First-principles data

crystal & space group & case & theory & result & experiment \\
\hline
CuPt-ordered In0.5Al0.5P & No. 160 & biaxially strained by -2% in the (0001) plane & PET-OMat-S+D3(BJ) (machine-learned potential) & lowest optical phonon at the zone centre (negative if imaginary) 62.48 cm⁻¹; mean lattice thermal conductivity at 300 K 32.69 W/(m K); lattice thermal conductivity across the c axis at 300 K 35.06 W/(m K); lattice thermal conductivity along the c axis at 300 K 27.95 W/(m K); mean lattice thermal conductivity at 300 K with a single isotope of each element 32.78 W/(m K) & - \\
chalcopyrite CuInS2 & No. 122 & P = 4.5 GPa & r²SCAN & lowest optical phonon at the zone centre (negative if imaginary) 68.55 cm⁻¹; mean lattice thermal conductivity at 300 K 10.28 W/(m K); lattice thermal conductivity across the c axis at 300 K 10.03 W/(m K); lattice thermal conductivity along the c axis at 300 K 10.77 W/(m K); mean lattice thermal conductivity at 300 K with a single isotope of each element 10.34 W/(m K) & CuInS2 (chalcopyrite, I-42d) at ambient pressure: thermal conductivity 0.037 W/(cm K) \\
CsLiCdF6 & No. 149 & - & LDA & lowest optical phonon at the zone centre (negative if imaginary) 57.24 cm⁻¹ & - \\
W2CuPt & P4/mmm & - & HSE06 & lowest optical phonon at the zone centre (negative if imaginary) 105.6 cm⁻¹ & - \\